r2SCAN predicts that Hf<sub>2</sub>CN<sub>4</sub> [P-3m1] (remark: without LO-TO splitting) has a highest phonon wavenumber at q = 0 (without LO–TO splitting) of 2112 1/cm.